1. monoclinic InAu2Sb (Pm): PBEsol mean density of states in a window of roughly ±0.4 eV centred on EF 0.382 states/eV per atom
2. YRhGa (Pnma): r2SCAN mean density of states in a window of roughly ±0.4 eV centred on EF 0.563 states/eV per atom
3. rhombohedral Ba2RhNi (R3m): SOGGA mean density of states in a window of roughly ±0.4 eV centred on EF 1.076 states/eV per atom, largest local magnetic moment (spin contribution) 0.000 μ_B
4. orthorhombic Sr2Zn4AlSn3 (C222), indium-on-zinc substitution (In(Zn)) (site 2 of 3), substituted fraction x = 1/12: r2SCAN mean density of states in a window of roughly ±0.4 eV centred on EF 0.222 states/eV per atom
5. tetragonal Ta4CoP (I422), arsenic-on-phosphorus substitution (As(P)), substituted fraction x = 1/4: HSE06 mean density of states in a window of roughly ±0.4 eV centred on EF 0.352 states/eV per atom
6. cubic Mg3ZrIr4 (Im-3m), neutral magnesium vacancy (V(Mg)), simulation box of 32 atoms: PBEsol (remark: doubtful: the average over energy may be far from the value at the Fermi level itself, and can even change the other way) mean density of states in a window of roughly ±0.4 eV centred on EF 0.515 states/eV per atom
7. cubic Ni6Zn2C (Fm-3m): r2SCAN mean density of states in a window of roughly ±0.4 eV centred on EF 0.449 states/eV per atom
8. tetragonal ordered W0.5Mo0.5Pd2 (P4/mmm): r2SCAN mean density of states in a window of roughly ±0.4 eV centred on EF 0.720 states/eV per atom
9. Y3SnC (R-3m), S substituting for C, 1 in 7: PBEsol mean density of states in a window of roughly ±0.4 eV centred on EF 0.470 states/eV per atom
10. trigonal Ti3Mo2Si3C8 (P3m1), aluminum-on-silicon substitution (Al(Si)) (site 1 of 3), x_Al = 16.7%: r2SCAN mean density of states in a window of roughly ±0.4 eV centred on EF 0.324 states/eV per atom
11. PdCu2Zn3 (P4/mmm): MS-PBEl mean density of states in a window of roughly ±0.4 eV centred on EF 0.296 states/eV per atom
12. orthorhombic Zr3GaO (Cmcm), neutral gallium antisite on the zirconium site (Ga(Zr)) (15-fold site), simulation box of 30 atoms: r2SCAN mean density of states in a window of roughly ±0.4 eV centred on EF 0.536 states/eV per atom
13. monoclinic La3Ir7Pt2 (C2/m): r2SCAN mean density of states in a window of roughly ±0.4 eV centred on EF 0.744 states/eV per atom
14. monoclinic Mg4CuGa (C2/c), neutral gallium antisite on the magnesium site (Ga(Mg)) (12-fold site), simulation box of 24 atoms: PBEsol mean density of states in a window of roughly ±0.4 eV centred on EF 0.362 states/eV per atom
15. tetragonal La2RuNi3Si4 (P-4m2), palladium-on-ruthenium substitution (Pd(Ru)), substituted fraction x = 1/4: HSEsol mean density of states in a window of roughly ±0.4 eV centred on EF 0.378 states/eV per atom
16. A15 trichromium silicide, copper-on-chromium substitution (Cu(Cr)), substituted fraction x = 1/24: r2SCAN+SOC mean density of states in a window of roughly ±0.4 eV centred on EF 0.696 states/eV per atom
17. Zr2Pt3NiSi4 (P-4m2), neutral Pt vacancy (5-fold site), 40-atom cell: HSE12 mean density of states in a window of roughly ±0.4 eV centred on EF 0.241 states/eV per atom
18. hexagonal Sc3Pd2In4 (P-6), neutral scandium antisite on the indium site (Sc(In)) (9-fold site), simulation box of 27 atoms: PBEsol mean density of states in a window of roughly ±0.4 eV centred on EF 0.606 states/eV per atom
19. orthorhombic Ba3Sr3Mg3Zn2HgN3 (Pmmm): r2SCAN mean density of states in a window of roughly ±0.4 eV centred on EF 0.632 states/eV per atom, maximum phonon frequency at Γ (simulation cell) 570.0 cm⁻¹, enthalpy of mixing ΔH_mix from the Pmmm end members BaSrMgZnN and BaSrMgHgN -0.422 meV atom⁻¹
20. hexagonal HfAgZn (P-62m), neutral silver vacancy (V(Ag)) (next to 2 Ag, 3 Hf and 6 Zn), simulation box of 27 atoms: r2SCAN mean density of states in a window of roughly ±0.4 eV centred on EF 0.620 states/eV per atom
21. monoclinic CaPd2P2 (P2/m): r2SCAN+D3(BJ) mean density of states in a window of roughly ±0.4 eV centred on EF 0.341 states/eV per atom
22. AlB2-type zirconium boride (P6/mmm), niobium-on-zirconium substitution (Nb(Zr)), substituted fraction x = 1/8: AM05 mean density of states in a window of roughly ±0.4 eV centred on EF 0.150 states/eV per atom
23. orthorhombic CaCo2Ga3 (Cmcm), lithium-on-gallium substitution (Li(Ga)) (9-fold site), substituted fraction x = 1/12: HISS mean density of states in a window of roughly ±0.4 eV centred on EF 0.377 states/eV per atom
24. monoclinic Zr6C5 (C2/m), neutral boron in an interstitial position (B(i)), simulation box of 33 atoms: PBEsol mean density of states in a window of roughly ±0.4 eV centred on EF 0.280 states/eV per atom